Simulation summary

Within DFT-PBEsol, ordered CaAl1.5Ga2.5 (P2, monoclinic) is found to have a density of electronic states g(E) within roughly 0.2 eV on either side of the Fermi level of 0.206 states/eV per atom and a total energy with respect to the C222-ordered phase of 53.75 meV atom⁻¹.